h-boron nitride, C incorporated on the B sublattice paired with C incorporated on the N sublattice (C_B–C_N), at the measured lattice, charge +1, spin 1/2, about C2v symmetry, nucleus: B with 3 N at 1.43 to 1.51 Å, 2.85 Å from the atom with the most spin, mean of 2 alike by HSE06 hybrid DFT (remark: in a test radical the isotropic part was over 25% off the all-electron value) => isotropic component of the boron-11 hyperfine interaction -3.05 MHz, b(¹¹B) (A∥ = a + 2b) -0.35 MHz
bare anatase TiO2(101), C atom (bonded to O and Co; one of 2 alike) of intact adsorbed CoCp(CO)2, coverage 0.86 per nm² by r2SCAN ΔSCF on r2SCAN+rVV10 geometries (remark: not checked against measurements) => initial-state part of the C 1s shift (relative to C bonded to O and Co in gaseous CoCp(CO)2) 0.86 eV
InAlP2 in P-4m2, interstitial Pt, with the pure elements as reservoirs by HSE06 hybrid DFT (remark: a lower state may be missing; a hybrid suits this metal reservoir poorly; not checked against measurements) => defect formation enthalpy with the Fermi energy at midgap 1.00 eV, favored charge state for the Fermi level at the gap center 0.00 e, formation energy in the +1 charge state with the Fermi level at the valence band maximum 0.52 eV, formation energy in the 0 charge state with the Fermi level at the valence band maximum 1.00 eV
gaseous MoMe(CO)2, name: dicarbonyl(methyl)molybdenum by binary-encounter-Bethe (BEB) theory on G0W0 levels//ωB97X-D3(BJ) (remark: not checked against measurements) => total cross section for ionization by electron impact at 8 eV 0.102 Å², total cross section for ionization by electron impact at 10 eV 0.978 Å², total cross section for ionization by electron impact at 12 eV 2.07 Å², total cross section for ionization by electron impact at 15 eV 3.72 Å², total cross section for ionization by electron impact at 20 eV 7.23 Å², total cross section for ionization by electron impact at 30 eV 12.0 Å²
baddeleyite-type hafnium oxide, Lu incorporated on the Hf sublattice paired with Ti incorporated on the Hf sublattice (Lu_Hf–Ti_Hf), charge +2, spin 3/2, about C1 symmetry, nucleus: O with 1 Ti at 1.83 Å, 1 Lu at 2.27 Å and 1 Hf at 2.32 Å, 2.55 Å from the atom with the most spin by r2SCAN on HSE06 geometries (remark: the sign means little, as η is near 1) => C_Q(¹⁷O) 2.10 MHz
wurtzite gallium nitride in P6_3mc, No. 186, In incorporated on the Ga sublattice paired with interstitial N (In_Ga–N_i), net magnetization 2 μB (q = +1), 1 μB (q = 0), metastable geometry for q = 0 by DD-r2SCAN (remark: the pair isn't bound at some charges; such values missed their lab check) => lattice relaxation energy in charge state +1, starting from the relaxed structure of charge state 0 1.17 eV, HR factor, q = +1, starting at the q = 0 geometry 37, ħω_eff, charge state q = +1, along the +1/0 configuration coordinate 29 meV, lattice relaxation energy in charge state 0, starting from the relaxed structure of charge state +1 0.89 eV, HR factor, q = 0, starting at the q = +1 geometry 22, ħω_eff, charge state q = 0, along the +1/0 configuration coordinate 37 meV
bilayer of a-Al2O3 on top of a-In3GaZn2O8, O atom (bonded to 1 Al at 1.77 Å and 2 In at 2.07 to 2.15 Å; 2.5 Å from the defect's centre; 2.0 Å into the amorphous In3GaZn2O8 from the interface) at an O vacancy with added S (charge +4; 1.3 Å into the amorphous In3GaZn2O8 from the interface) in a stack by r2SCAN ΔSCF on HSE06 geometries (remark: atoms' shifts narrowly missed their lab check; one small model of the interface; includes a wider rearrangement of the stack; atoms move off their sites; the passivant doesn't stay bonded at the defect) => O 1s binding energy shift with respect to the same atom without the defect 1.45 eV
monoclinic zirconia, Ge incorporated on the Zr sublattice paired with Sc incorporated on the Zr sublattice (Ge_Zr–Sc_Zr), charge 0, spin 1/2, about C1 symmetry, nucleus: Zr with 7 O at 2.04 to 2.29 Å, 6.73 Å from the atom with the most spin by PBEsol on HSE06 geometries (remark: a lower, rearranged state exists; the isotropic part is numerically unsure by about 3 MHz; the isotropic part lacks core polarization) => a_iso(⁹¹Zr) -1.61 MHz
ordered Hf0.5Zr0.5O2 in Pc, No. 7, Mg incorporated on the Hf sublattice paired with Sr incorporated on the Hf sublattice (Mg_Hf–Sr_Hf), ordered alloy, lowest-energy configuration for each charge state by HSE06 hybrid DFT (remark: not checked against measurements) => relaxation volume in charge state 0 12.4 Å^3, dE_f/dε for biaxial strain in the (001) plane, tension positive, q = 0 -76 meV/%, strain coefficient of the formation energy for uniaxial stress along [100], tension positive, charge state q = 0 -7 meV/%
TiCp2 adsorbed on Si/Ti-terminated Ti5Si3(0001) by RPBE//rev-vdW-DF2 (remark: the same calculation in rev-vdW-DF2 missed its lab check; the program warned about an electronic state) => formation energy relative to Ti(s), CH4(g) and H2(g) 10.80 eV
amorphous 1:2:1 indium-gallium-zinc oxide, O atom (bonded to 2 Ga and 1 Zn; 2.35 Å from the defect) at an O vacancy with one H 3.3 Å away (charge -1; as H on metal; the missing O was bonded to 2 Ga and 1 Zn; the metals nearest to the vacant site are In at 1.5 Å, Ga at 1.8 Å, Zn at 2.1 Å, In at 3.2 Å and Ga at 3.3 Å) by r2SCAN meta-GGA (remark: not checked against measurements; a learned potential made the glass; metals trap two of the electrons, and in HSE06 such forms are almost never as stable as charge +1; without the cell's charged background, about 0.2 eV higher per unit of positive charge; with the core hole its sign may differ) => initial-state oxygen 1s core-electron binding energy minus its mean value in the film without defects -0.01 eV, initial-state O 1s core-level binding energy shift relative to the same atom in the defect-free structure -0.10 eV
near-interface Si dangling bond backed by three O, SiO2 on Si0.5Ge0.5(001) strained to Si, 3.6 Å into the amorphous SiO2 from interface 2, total charge 0, reaction: Si• + HF → Si-F + H by r2SCAN+rVV10 (remark: one path at one site in one model; not checked against measurements) => ΔE(∞), reactants and products each at infinite separation -1.10 eV
cubic tantalum nitride (TaN) in Fm-3m, No. 225, freestanding 1.87 nm thick membrane with (110) surface orientation, made, 12-layer slab by r2SCAN meta-GGA (remark: this method missed its lab check on elements' work functions; magnetic here, unlike the bulk, perhaps spuriously) => Φ 4.25 eV
SrO-terminated tetragonal SrTiO3(001), hydroxylated and reconstructed, with bridging OH (two Sr each) and lattice OH, plus 5.0 adsorbed HF per nm², 1.21 nm² supercell by r2SCAN+rVV10 (remark: a rebuilt layer, which a real surface needn't reach; from a provisional projection) => ⟨ICOHP⟩ of intact Sr–O back bonds, before modification, surface Sr sites taking up 1 added F -0.78 eV, ICOHP_avg,after of retained Sr–O back bonds for surface Sr coordinated by 1 added F -0.70 eV
gaseous Te(NMe2)(OH), name: (dimethylamido)(hydroxo)tellurium by G0W0@ωB97X-D3(BJ)//ωB97X-D3(BJ) (remark: not checked against measurements) => binding energy of occupied level 8, counted from the highest, with levels of like energy grouped 15.2 eV, binding energy of occupied level 9, counted from the highest, with levels of like energy grouped 15.5 eV, binding energy of occupied level 10, counted from the highest, with levels of like energy grouped 15.8 eV, binding energy of occupied level 11, counted from the highest, with levels of like energy grouped 16.4 eV, binding energy of occupied level 12, counted from the highest, with levels of like energy grouped 19.1 eV, binding energy of occupied level 13, counted from the highest, with levels of like energy grouped 21.3 eV
amorphous In-Zn-O with In:Zn = 1:1, O atom (bonded to 2 In and 2 Zn at 2.03 to 2.21 Å), defect-free, melt-quenched sample 7 by r2SCAN meta-GGA (remark: such values missed their lab check; a learned potential made the glass) => ¹⁷O NMR quadrupolar coupling parameter C_Q -3.66 MHz, η (EFG) 0.32